Computed values

Q: What does r2SCAN give for ruthenium substituting for cobalt (Ru_Co) (site 2 of 3) in Co3Yb in R-3m (11.1% Ru doping) (remark: 4f moments left out)?
A: The N(E) within ~0.4 eV of EF is 0.765 states/eV per atom, the spin polarization near the Fermi level is -62.87 %, the total magnetization of the cell is 13.55 μ_B and the maximum spin magnetic moment on a single atom is 1.952 μ_B.

Task: estimate the r2SCAN result for vanadium substituting for molybdenum in CoMoRuTi3 in P4mm (site fraction 1/4).
Answer: N(E) within ~0.4 eV of EF 0.794 states/eV per atom

Q: What does HSE06 give for Ag5In3 in Amm2?
A: The N(E) within ~0.4 eV of EF is 0.248 states/eV per atom and the ΔH_mix from the P63/mmc end members Ag and In is -61.67 meV atom⁻¹.

Task: estimate the WC result for tetraberyllium boride (Be4B) in P4/nmm.
Answer: N(E) within ~0.4 eV of EF 0.090 states/eV per atom